DFT (LDA) gives Ag2Tl (space group Cmcm) a V/N of 19.0 Å³/atom.
DFT-r2SCAN gives Gd2Ni8SiGe (space group Immm) a V/N of 13.6 Å³/atom.
DFT-PBEsol gives NbO<sub>8</sub>ScTaY (space group P2) a V/N of 12.0 Å³/atom.
DFT-PBEsol gives Ga2Al2NP3 (space group Cm) a V/N of 17.4 Å³/atom.